Simulation summary

We ran DFT (PBE) on the (11-20) surface of Al1 As1 Ga1 Sb1 in R3m (d_slab = 6.3 Å) and found that its surface energy σ is 0.55 J/m^2.
We ran RPBE on Br3 I3 Mg2 Rb2 in P-6m2 and found that its volume per atom is 42.4 Å3/atom.